First-principles data

| formula | functional | remark | result |
|---|---|---|---|
| reaction WF6* + B* → WF5* + BF* on the W(110) surface | rev-vdW-DF2 | DFT didn't follow the whole path | W-F distance in the transition state (breaking bond) 2.00 Å; F-B distance in the transition state (forming bond) 2.85 Å; magnitude of the transition state's imaginary frequency (rigid slab) 83 cm-1; net Bader charge on the adsorbate in the transition state -1.84 e; zero-point correction to the forward barrier 0.02 eV |
| surface decomposition of WF6* to WF5* + F* on the Si termination of tetragonal-phase WSi2(112) | rev-vdW-DF2 | the saddle is mainly another motion than the bond's breaking | W-F distance in the transition state (breaking bond) 2.27 Å; magnitude of the transition state's imaginary frequency (rigid slab) 26 cm-1; net Bader charge on the adsorbate in the transition state -1.42 e; zero-point correction to the forward barrier 0.02 eV |